dried amorphous SiO2 surface with strained, exposed Si and a free OH density of 1.4 nm⁻², surface Si atom (bonded to 4 O, and to O of the adsorbate; 1.5 Å below the adsorbate-free surface's top heavy atom) beside intact adsorbed BuOH, adsorbate coverage of 0.69 per nm² by r2SCAN on r2SCAN+rVV10 geometries (remark: one small patch, and a learned potential made the glass; the surface is metastable, as it has a lower form) -> Q_Bader of Si (ground state) 3.23 e, Bader atomic charge q(Si) in the core-hole final state, hole charge counted 3.36 e
the gas-phase protolysis MoOCl4 + N2H4 → MoO(NH2NH)Cl3 + HCl by transition-state theory with Eckart tunneling on PW6B95-D3(BJ)//ωB97X-D3(BJ) (remark: the same calculation in ωB97M-V missed its lab check on rates; overstated, as the saddle lies below the reactants) -> log10 k at 100 °C (high-pressure limit, k in cm³ molecule⁻¹ s⁻¹) -11.5, log10 k at 200 °C (high-pressure limit, k in cm³ molecule⁻¹ s⁻¹) -12.2, log10 k at 300 °C (high-pressure limit, k in cm³ molecule⁻¹ s⁻¹) -12.6, log10 k at 400 °C (high-pressure limit, k in cm³ molecule⁻¹ s⁻¹) -12.9
β-Si3N4, Ge-on-N substitution, -1 charge state, on the nitrogen site with 3 silicon neighbors between 1.73 and 1.74 Å by r2SCAN -> Q_Si (Bader, single atom at r = 1.9 Å from the defect centre) 2.29 e, Bader charge of one Si atom 2.0 Å from the defect center (lower value of the 2 types at that distance) 2.29 e, Si QTAIM charge (single atom, 2.0 Å from the defect centre, higher-valued of 2 site types there) 2.43 e, mean Bader charge per atom for 4 N atoms lying 2.9 Å from the defect center -2.33 e, Q_Si (Bader, single atom at r = 3.0 Å from the defect centre) 3.08 e, mean Bader charge per atom for 2 N atoms lying 3.0 Å from the defect center -2.34 e
NH3 adsorbed on Ru(0001) precovered with 1.3 chd per nm², 1.59 nm² cell, chd: 1,3-cyclohexadiene by RPBE//rev-vdW-DF2 (remark: the same calculation in rev-vdW-DF2 missed its lab check on clean surfaces; the search may have missed a lower arrangement of the layer; the clean surface's cell may differ in width) -> adsorption energy difference from the bare surface (positive if weaker) 0.18 eV